Computed values

B1 Nb3 Si1 (Cmcm, #63) was studied in r2SCAN, where its orbital-resolved DOS at EF for Nb 4d (eV⁻¹ per Nb atom) equals 0.43, its orbital-resolved DOS at EF for Si 3p (eV⁻¹ per Si atom) equals 0.053 and its orbital-resolved DOS at EF for B 2p (eV⁻¹ per B atom) equals 0.12.

Within r²SCAN+rVV10, Au1 La1 S1 Sn1 (R3̄m, #166) is found to have an orbital-resolved DOS at EF for La 5d (eV⁻¹ per La atom) of 0.17, an orbital-resolved DOS at EF for La 4f (eV⁻¹ per La atom) of 0.026, an orbital-resolved DOS at EF for Au 5d (eV⁻¹ per Au atom) of 0.067, an orbital-resolved DOS at EF for Sn 5s (eV⁻¹ per Sn atom) of 0.039, an orbital-resolved DOS at EF for Sn 5p (eV⁻¹ per Sn atom) of 0.55 and an orbital-resolved DOS at EF for S 3p (eV⁻¹ per S atom) of 0.037.

Within r2SCAN, L12 TiPd₃ is found to have an orbital-resolved DOS at EF for Ti 3d (eV⁻¹ per Ti atom) of 0.91 and an orbital-resolved DOS at EF for Pd 4d (eV⁻¹ per Pd atom) of 0.063.

Ba2 Ca1 Zn6 (P6/mmm, #191) was studied in r2SCAN, where its orbital-resolved DOS at EF for Ba 5d (eV⁻¹ per Ba atom) equals 1.04, its orbital-resolved DOS at EF for Ca 3d (eV⁻¹ per Ca atom) equals 0.56 and its orbital-resolved DOS at EF for Zn 3d (eV⁻¹ per Zn atom) equals 0.005.

Ir1 Rh1 V2 (Amm2, #38) was studied in r2SCAN, where its orbital-resolved DOS at EF for V 3d (eV⁻¹ per V atom) equals 0.55, its orbital-resolved DOS at EF for Rh 4d (eV⁻¹ per Rh atom) equals 0.14 and its orbital-resolved DOS at EF for Ir 5d (eV⁻¹ per Ir atom) equals 0.13.

Within r2SCAN, Au2 Ni2 Pd5 (P1̄, #2) is found to have an orbital-resolved DOS at EF for Ni 3d (eV⁻¹ per Ni atom) of 0.96, an orbital-resolved DOS at EF for Pd 4d (eV⁻¹ per Pd atom) of 0.51 and an orbital-resolved DOS at EF for Au 5d (eV⁻¹ per Au atom) of 0.17.

Mo1 Pd2 Rh1 (P4mm, #99) was studied in r2SCAN, where its orbital-resolved DOS at EF for Mo 4d (eV⁻¹ per Mo atom) equals 0.94, its orbital-resolved DOS at EF for Rh 4d (eV⁻¹ per Rh atom) equals 0.86 and its orbital-resolved DOS at EF for Pd 4d (eV⁻¹ per Pd atom) equals 0.53.

Ba2 In6 Pd3 (P6̄2m, #189) was studied in r2SCAN, where its orbital-resolved DOS at EF for Ba 5d (eV⁻¹ per Ba atom) equals 0.42, its orbital-resolved DOS at EF for Pd 4d (eV⁻¹ per Pd atom) equals 0.17, its orbital-resolved DOS at EF for In 5s (eV⁻¹ per In atom) equals 0.052 and its orbital-resolved DOS at EF for In 5p (eV⁻¹ per In atom) equals 0.48.

In2 Se6 Ta2 Ti1 (C2/m, #12) was studied in r²SCAN+rVV10, where its orbital-resolved DOS at EF for In 5s (eV⁻¹ per In atom) equals 0.070, its orbital-resolved DOS at EF for In 5p (eV⁻¹ per In atom) equals 0.25, its orbital-resolved DOS at EF for Ti 3d (eV⁻¹ per Ti atom) equals 1.11, its orbital-resolved DOS at EF for Ta 5d (eV⁻¹ per Ta atom) equals 0.56 and its orbital-resolved DOS at EF for Se 4p (eV⁻¹ per Se atom) equals 0.083.

Y8GeBi3Te4 (R-3m) was studied in r²SCAN+rVV10, where its orbital-resolved DOS at EF for Y 4d (eV⁻¹ per Y atom) equals 0.62, its orbital-resolved DOS at EF for Ge 4s (eV⁻¹ per Ge atom) equals 0.003, its orbital-resolved DOS at EF for Ge 4p (eV⁻¹ per Ge atom) equals 0.082, its orbital-resolved DOS at EF for Bi 6s (eV⁻¹ per Bi atom) equals 0.004, its orbital-resolved DOS at EF for Bi 6p (eV⁻¹ per Bi atom) equals 0.097 and its orbital-resolved DOS at EF for Te 5s (eV⁻¹ per Te atom) equals 0.005.

Ir1 Nb6 Pt1 (Pm3̄, #200) was studied in r2SCAN, where its orbital-resolved DOS at EF for Nb 4d (eV⁻¹ per Nb atom) equals 0.94, its orbital-resolved DOS at EF for Ir 5d (eV⁻¹ per Ir atom) equals 0.35 and its orbital-resolved DOS at EF for Pt 5d (eV⁻¹ per Pt atom) equals 0.59.

Ag2 Pd1 Zn9 (P1̄, #2) was studied in r2SCAN, where its orbital-resolved DOS at EF for Pd 4d (eV⁻¹ per Pd atom) equals 0.12, its orbital-resolved DOS at EF for Ag 4d (eV⁻¹ per Ag atom) equals 0.034 and its orbital-resolved DOS at EF for Zn 3d (eV⁻¹ per Zn atom) equals 0.005.